reconstructed a-InGaZnO4 surface with OH, recoil ejection of In from the surface, 1.16 nm² slab at 0 K, In launched along the outward normal from 2.19 Å below the top atom, 6 bonds to substrate O by r²SCAN molecular dynamics (remark: not checked against measurements; a learned potential made the glass) → kinetic energy left in the outward centre-of-mass motion of In(OH)3 once free of the surface, estimated for a recoil of 10.87 eV 0.73 eV, kinetic energy left in the outward centre-of-mass motion of In(OH)3 once free of the surface, estimated for a recoil of 12.14 eV 1.71 eV, kinetic energy left in the outward centre-of-mass motion of In(OH)2 once free of the surface, estimated for a recoil of 17.65 eV 5.84 eV
amorphous indium gallium zinc oxide with an atomic ratio of In:Ga:Zn = 3:1:2, Zn atom (bonded to 5 O; 2.99 Å from the defect) at an O vacancy with one H 3.6 Å away (charge -1; as H on metal; the missing O was bonded to 3 In and 1 Ga; the metals nearest to the vacant site are Zn at 1.5 Å, Ga at 1.6 Å, In at 2.5 Å, Zn at 2.8 Å and Zn at 3.5 Å) by r2SCAN meta-GGA (remark: not checked against measurements; a learned potential made the glass; it may ionize in a larger cell; metals trap two of the electrons, and in HSE06 such forms are almost never as stable as charge +1; without the cell's charged background, about 0.2 eV higher per unit of positive charge; with the core hole its sign may differ) → initial-state Zn 1s core-level binding energy shift relative to the Zn average in the defect-free film -0.12 eV, change in the atom's initial-state Zn 1s binding energy on introducing the defect 0.02 eV
Ge(111)–GeO2 interface, O atom (bonded to 2 Ge at 1.73 to 1.79 Å with an angle of 136°; 3.6 Å from the defect's centre; 0.5 Å into the amorphous GeO2 from the interface) at a Ge dangling bond (backed by three Ge) (charge 0; spin moment 1 μB; 1.0 Å into the Ge from the interface) in a stack by PBEsol ΔSCF on HSE06 geometries (remark: atoms' shifts narrowly missed their lab check; one small model of the interface) → O 1s initial-state shift referenced to the same atom without the defect 0.01 eV, final-state component of the O 1s CLS vs. the same atom in the defect-free cell -0.02 eV
monoclinic HfO2 (space group P21/c, No. 14), In(Hf)-Si(Hf) pair, charge 0, spin 1/2, about C1 symmetry, nucleus: O with 1 Si at 1.73 Å and 1 Hf at 2.22 Å, with the most spin by PBEsol on HSE06 geometries (remark: a lower, rearranged state exists) → ¹⁷O A_iso -45.6 MHz, anisotropic ¹⁷O hyperfine coupling constant b (A∥ = a + 2b) -72.7 MHz, quadrupolar coupling constant χ of oxygen-17 7.54 MHz, site spin magnetisation (Voronoi-cell integration) 0.460 electrons
HfZrO4 (space group Pc, No. 7), Mg(Hf)-Ta(Hf) pair, alloy with ordered site occupancies, energetically preferred defect structure taken separately for each charge by DD-r²SCAN (remark: its two charges lie on unlike sites or axes; not checked against measurements) → transition level ε(−/2−) measured from the VBM 5.35 eV, shift per unit pressure of the (-1/-2) defect level measured from the valence band edge, E_T − E_V 19 meV/GPa, pressure coefficient of the (-1/-2) transition level relative to the conduction band, as depth below the CBM -5 meV/GPa
amorphous GaZnO_x (Ga/Zn = 1/2), Zn atom (bonded to 4 O; 3.54 Å from the defect) at an O vacancy (charge 0; the missing O was bonded to 1 Ga and 3 Zn; nearest metals Zn at 1.7 Å, Zn at 1.8 Å, Zn at 1.9 Å, Ga at 3.0 Å and Zn at 3.2 Å) by r2SCAN meta-GGA (remark: not checked against measurements; a learned potential made the glass; includes a lasting rearrangement of the glass; with the core hole its sign may differ) → initial-state Zn 1s core-level binding energy shift relative to the Zn average in the defect-free film -0.13 eV, change in the atom's initial-state Zn 1s binding energy on introducing the defect -0.15 eV
amorphous In-Ga-Zn oxide (In:Ga:Zn = 1:4:1), Ga atom (neighbours O at 1.81, 1.82, 1.89 and 1.90 Å; nearest metal In at 2.85 Å; 6.15 Å from the defect) at an O vacancy holding one H (charge 0; as H on metal; the missing O was bonded to 3 Ga; nearest metals Ga at 1.8 Å, Ga at 2.1 Å, Ga at 2.3 Å, Zn at 2.8 Å and Ga at 3.1 Å) by HSE06 on r²SCAN geometries (remark: not checked against measurements; a learned potential made the glass; this method's Ga and In couplings were 30 to 70% too small in two measured radicals; the isotropic part lacks core polarization; this form is never the stable one in HSE06) → A_iso(⁶⁹Ga) 152 MHz, ⁶⁹Ga principal hyperfine coupling (smallest in magnitude) 148 MHz, ⁶⁹Ga hyperfine coupling A_yy (intermediate-magnitude principal value) 148 MHz, principal ⁶⁹Ga hyperfine coupling constant of largest magnitude 160 MHz
[Hg(C3H4N2)2(H2O)2]2+ cation in aqueous media, seesaw, singlet, ligand bound by 2 ring N, protonated at ring N ×2; ligand, in any protonation state: pyrazole by B3LYP-D4/C-PCM with 12 explicit outer waters → mean Hg–N_ring bond distance 2.077 Å, average Hg–OH₂ bond length 2.599 Å, hydrogen-bond number N_HB (donor: solute, acceptor: outer waters) 6, number of solute–outer water hydrogen bonds with the solute as acceptor 2
α-cristobalite SiO2(101) surface with 4.9 single silanol groups per nm², band of the O-H stretch of weakly hydrogen-bonded OH bonded to Si (the lower in wavenumber of 2 such; one mode per cell) at the reacting site before the step Hf-O-H* + TiCl4 → Hf-O-TiCl3* + HCl (earlier: HfCl4 binds at O-H and loses Cl as HCl, then H2O replaces the grafted group's Cl with OH, releasing HCl (three times)), 1.6 nm² supercell by DFT (PBEsol) → mean length of the bonds involved in the stretch 0.985 Å
otherwise clean InP(110), reaction SiH3* → SiH2* + H* (decomposition of an adsorbed fragment; the group's H moves to a surface P atom that is three or more bonds from its site, and its Si atom bonds to a surface In atom that is two bonds from its site) at two bonded surface atoms (In-SiH3 and P-H), 1.47 nm² cell by r²SCAN+rVV10 → ZPE correction to E_a -0.11 eV, ZPE correction to the reaction energy 0.00 eV
bare Cu(111) substrate, ordered monolayer of the phosphonic acid C2H7O3P (R-PO(OH)2 → RPO3H* + ½ H2, R = ethyl), grafting density 5.21 molecules/nm², 2 per simulation cell by BEEF-vdW on rev-vdW-DF2 geometries (remark: this kind of calculation missed its lab check; such changes were mostly too negative) → work function difference (coated minus uncoated) -0.95 eV
adsorbate-free Ru(0001), band of the C-C stretch of CH bonded to two C and Ru (mixed with the bend of CH bonded to two C and Ru; the 4th highest in wavenumber of 4 such; one mode per cell) at the reacting site after the step aniline → NHPh* + H* (aniline dissociates at a bond to H), 1.0 nm² supercell by rev-vdW-DF2 (remark: not checked against measurements; the product may have lower forms) → I_IR per cell (E ⊥ surface) 1.4 km/mol
TiN (space group Fm-3m), Rh migration by the vacancy mechanism, on Ti's site, paired with a vacancy of Ti, rich limits set by the pure elements or spontaneous vacancies, ignoring other compounds by optB86b-vdW on r²SCAN geometries (remark: the same calculation in r2SCAN missed its lab check; diffusion in real samples may be far faster) → diffusion activation energy at the equilibrium vacancy concentration under Ti-rich conditions 5.12 eV, diffusion activation energy at the equilibrium vacancy concentration under N-rich conditions 2.60 eV
the reaction AlCpCl* → Al(Cp)* + Cl* on Al-terminated Ni2Al3(10-11) by RPBE//rev-vdW-DF2 (remark: this method puts whole depositions too far uphill) → reaction energy with each species adsorbed separately -0.77 eV
wurtzite GaN (space group P63mc, No. 186), Al(Ga)-Ca(Ga) pair, charge 0, spin 1/2, about C1 symmetry, nucleus: Ga with 4 N at 1.93 to 1.96 Å, 1.96 Å from the atom with the most spin by DD-PBE0 on HSE06 geometries → ⁶⁹Ga quadrupolar coupling constant C_Q 20.5 MHz, site spin magnetisation (Voronoi-cell integration) -0.007 electrons
alpha-Al2O3 (space group R-3c, No. 167), Si(Al)-Zn(Al) pair, charge +1, spin 1/2, about C1 symmetry, nucleus: O with 3 Al at 1.87 to 1.95 Å and 1 Zn at 1.92 Å, 3.91 Å from the atom with the most spin by r²SCAN on HSE06 geometries → quadrupolar coupling constant χ of oxygen-17 -4.05 MHz, site spin magnetisation (Voronoi-cell integration) 0.162 electrons
reaction H3PO4 + SiH(OH)(GeH3)2 → H2O + P(O)(OH)2(OSiH(GeH3)2) in water, 1 M in pure H2O, no dissociation, no explicit solvent waters by PBE0-D3(BJ)/SMD//B3LYP-D4 (remark: checked against only a few measurements) → ΔG_rxn at 25 °C 2.7 kJ/mol
step Al(CH3)2* + CuI* → Al(CH3)2I* + Cu* on θ-CuAl2(101) terminated by Al/Cu by harmonic transition-state theory on optB88-vdW//rev-vdW-DF2 (remark: the same calculation in rev-vdW-DF2 missed its lab check on barriers; an adsorbate has partly split) → log10 of the reverse rate constant in s⁻¹ at 300 °C, per site at unit coverages 10.8
gaseous AlMe(NMe2), name: (dimethylamido)(methyl)aluminium by binary-encounter-Bethe (BEB) theory on G0W0 levels//ωB97X-D3(BJ) (remark: not checked against measurements) → total electron impact ionisation cross-section at 50 eV 15.1 Å², total electron impact ionisation cross-section at 70 eV 15.6 Å², total electron impact ionisation cross-section at 100 eV 14.8 Å², total electron impact ionisation cross-section at 200 eV 11.4 Å², total electron impact ionisation cross-section at 500 eV 6.53 Å², total electron impact ionisation cross-section at 1000 eV 3.92 Å²
La/Nb co-substituted Pca2₁ HfO2 (La on 6.25% of cation sites, Nb on 6.25% of cation sites), (001) film, equibiaxial strain +2%, one SQS realization (Hf28La2Nb2O64), lowest unconstrained path found for polarization switching in 32 f.u. by r2SCAN meta-GGA (remark: not checked against measurements; the path passes a structure below both polar states) → energy barrier to polarisation reversal, ΔE_b 1.4 meV per formula unit
B3 AlP, W(Al) defect, q = +1, 2 unpaired spins by HSE06 (partly with r²SCAN force constants) + T-matrix (remark: not checked against measurements; the defect's scattering is probably a little low; a charged defect's resonance can depend on the cell's size; leaves out scattering by the defect's spin or reorientation) → lowest phonon scattering resonance frequency (sharp or broad) from phase-shift analysis 2.3 THz
amorphous In2O3, O atom (bonded to 4 In; 3.42 Å from the defect) at interstitial H (charge -1; as a hydroxyl; nearest metals In at 2.5 Å, In at 2.7 Å, In at 2.9 Å, In at 2.9 Å and In at 3.1 Å) by r2SCAN meta-GGA (remark: not checked against measurements; a learned potential made the glass; the structure isn't a minimum in HSE06; it may ionize in a larger cell; metals trap two of the electrons, and in HSE06 such forms are almost never as stable as charge +1; without the cell's charged background, about 0.2 eV higher per unit of positive charge; with the core hole its sign may differ) → initial-state O 1s core-level binding energy shift relative to the O average in the defect-free film 0.16 eV, change in the atom's initial-state O 1s binding energy on introducing the defect 0.01 eV
N replacing O near the interface of an amorphous HfO2 layer on amorphous SiO2, site in the amorphous HfO2 film, 1.3 Å off interface 1, CN = 3 (Hf) by HSE06 hybrid DFT (remark: one site in one model) → net magnetic moment (spin only) in charge state +3 2 Bohr magnetons, minimum bond length at the N atom (N–O bond), charge state +3 1.212 Å, atomic charge of N in the intrinsic atomic orbital basis, charge state +3 -0.17 e, Hirshfeld spin on the main spin-bearing atom, N, q = +3 0.97 Bohr magnetons
near-interface arsenic vacancy at the Al2O3/In0.5Ga0.5As(001) interface with cation termination, 7.9 Å inside In0.5Ga0.5As from interface 1, the cation-terminated top In0.5Ga0.5As (001) surface capped by Al2O3 by r2SCAN meta-GGA (remark: one site in one model; one charge is only metastable; the same calculation in HSE06 missed its lab check) → ε(+1/0) − E_VBM, In0.5Ga0.5As 0.49 eV, ε(+1/-1) − E_VBM, In0.5Ga0.5As 0.47 eV, ε(0/-1) − E_VBM, In0.5Ga0.5As 0.45 eV, ε(-1/-2) − E_VBM, In0.5Ga0.5As 0.86 eV